According to r2SCAN on HSE06 geometries, La on Zr's site in monoclinic ZrO2 (P21/c) (charge +1, spin 1, about C1 symmetry, nucleus: Zr with 7 O at 2.01 to 2.35 Å, 2.13 Å from the atom with the most spin) (remark: a lower, rearranged state exists; the isotropic part is numerically unsure by about 3 MHz; the isotropic part lacks core polarization; in a test radical the isotropic part was over 25% off the all-electron value) has an isotropic hyperfine parameter a for zirconium-91 of 5.66 MHz.